Simulation summary

Within r²SCAN+rVV10, the reaction O-H* + HfCp(NMe2)3 → O-Hf(C5H5)(NMe2)2* + HNMe2 (HfCp(NMe2)3 = (cyclopentadienyl)tris(dimethylamido)hafnium) at a full inhibitor layer of ethanethiol (bound by EtSH + OH* → C2H5S* + H2O; 3.3 per nm²), less one molecule per cell, on a-HfO2 (6.7 OH/nm²) (simulation cell cross-section 1.19 nm²) (remark: one patch of a glass that a learned potential made) is found to have a reacting H···N separation at the transition state of 1.39 angstrom, a reacting Hf···O separation at the transition state of 2.35 angstrom, a reacting O···H separation at the transition state of 1.16 angstrom and a reacting Hf···N separation at the transition state of 2.28 angstrom. The reaction N-H* + Hf(NMe2)4 → N-Hf(NMe2)3* + HNMe2 (Hf(NMe2)4 = tetrakis(dimethylamido)hafnium) at a full inhibitor layer of 2,2,6,6-tetramethyl-3,5-heptanedione (enol) (bound by Hthd + NH2* → C11H19O2* + NH3; 1.7 per nm²), less one molecule per cell, on amorphous Si3N4 with 4.3 NH2 and 4.3 NH per 100 Å² of surface (simulation cell cross-section 1.16 nm²) was studied in r²SCAN+rVV10 (remark: one patch of a glass that a learned potential made; the reference layer relaxed to a lower form; the slab has a lower form), where its min of the two reacting H-N distances at the TS equals 1.25 angstrom, its TS H···N distance, longer reacting contact equals 1.39 angstrom, its min of the two reacting Hf-N distances at the TS equals 2.26 angstrom and its TS Hf···N distance, longer reacting contact equals 2.41 angstrom. The reaction O-H* + Hf(NMe2)4 → O-Hf(NMe2)3* + HNMe2 (Hf(NMe2)4 = tetrakis(dimethylamido)hafnium) at a full inhibitor layer of pivalic acid (bound by tBuCOOH + OH* → C5H9O2* + H2O; 2.8 per nm²) on a-SiO2 (4.1 OH/nm²) (simulation cell cross-section 1.45 nm²) was studied in r²SCAN+rVV10 (remark: an unconfirmed saddle; one patch of a glass that a learned potential made; the slab has a lower form), where its reacting H···N separation at the transition state equals 1.03 angstrom, its reacting Hf···O separation at the transition state equals 3.06 angstrom, its reacting O···H separation at the transition state equals 1.95 angstrom and its reacting Hf···N separation at the transition state equals 2.31 angstrom.